First-principles data

crystal; space group; method; remark; result
monoclinic In4AlN2As3; Cm; MACE-MPA-0 (machine-learned potential); doubtful; V/N 22.5 Å3/atom
rhombohedral MgZn4SeTe4; R3m; DFT-LDA; -; calculated VBM–CBM gap 0.73 eV